DFT results

Task: estimate the RPBE//rev-vdW-DF2 result for Ta(CH<sub>3</sub>OH)(CH<sub>3</sub>O)(NH)* dissociation into Ta(CH<sub>3</sub>O)(NH)* + CH<sub>3</sub>OH* on the nitrogen-terminated (10-11) surface of ε-TaN (remark: this method puts whole depositions too far uphill).
Answer: energy of reaction with all species adsorbed separately -0.86 eV